Computed values

With r2SCAN+rVV10, we obtain for hexagonal Mg (0001) on top of rhombohedral NiBr₂ (0001) (remark: this method failed a lab check: work of separation) a work of separation of 0.311 J/m². Calculations on L12 TmIn₃ (110) on top of body-centered cubic Nb (110) with r2SCAN+rVV10 yield a work of separation of 2.89 J/m², a shortest distance across of 2.84 Å and a contact potential of -0.585 eV.